DFT results

* hydroxylated monoclinic HfO$_2$($\bar{1}$11) surface (2.3 terminal OH/nm², 2.3 bridging OH/nm²), O atom (bonded to H and C, and to Hf of the surface; donating 2 H bonds to O) of intact adsorbed 2,2,6,6-tetramethyl-3,5-heptanedione (enol), 0.57 nm⁻² coverage: HSE06 ΔSCF on r²SCAN+rVV10 geometries (remark: not checked against measurements; at best metastable, as a reacted form is lower) core-level O 1s binding-energy shift (relative to O bonded to H and C in gaseous Hthd) 0.63 eV
* amorphous SiO2 between TaN(001) electrodes with 4.0 more O per nm², O atom (bonded to 1 Si at 1.64 Å and 1 Ta at 1.91 Å with an angle of 134°; 2.5 Å from the defect's centre; 2.0 Å into the amorphous SiO2 from the electrode's outer plane) at an O vacancy (3.9 Å into the amorphous SiO2 from the electrode's outer plane) in a stack: LAK ΔSCF on r²SCAN geometries (remark: atoms' shifts narrowly missed their lab check; one small model of the interface) O 1s chemical shift relative to the same atom in the absence of the defect 0.13 eV